Simulation summary

Crystal	Method	Remark	Energy relative to the free gas (chemisorbed) [eV]
one N2 molecule on free-standing monolayer 1H-MoS2 with two S vacancies, one in each face and as close as they can be	RPBE-D3(0) on r2SCAN+rVV10 geometries	r2SCAN+rVV10 missed its lab check on the few such cases measured; one such state, which may not be the lowest	-1.71